bare Ir(111) slab, Cl atom (bonded to 3 Ir of the surface) of reacted SnCl4 (split into Cl3Sn (on Ir) and Cl (on Ir)), at a coverage of 0.98/nm² by r2SCAN+rVV10 (remark: other products may be lower) -> minimum Cl–Ir bond distance to the substrate 2.49 Å, longest Cl–Ir bond length to the surface 2.50 Å, perpendicular height above the outermost heavy atom of the adsorbate-free substrate 1.9 Å